Calculated properties

## Br2HSc (space group P6_3/mmc)
DFT (r2SCAN) results
shear modulus: 14 GPa
Young's modulus: 36 GPa

## BaBiO3 (space group P2_1/c)
DFT (r2SCAN) results
shear modulus: 31 GPa
Young's modulus: 81 GPa